| compound | system | functional | remark | neutral Br removal energy at frozen geometry [eV] |
|---|---|---|---|---|
| Si(100)-(2×1):H surface (one H per dimer atom) after substitution of Br for H at 3.4 sites/nm² | recoil ejection of Br from the surface, outward normal impulse on an outermost bromine atom bound to 1 surface silicon atom, 1.18 nm² simulation cell at 0 K | r2SCAN+rVV10 on r2SCAN geometries | the same calculation in r2SCAN missed its lab check on differences between elements' cohesive energies | 3.78 |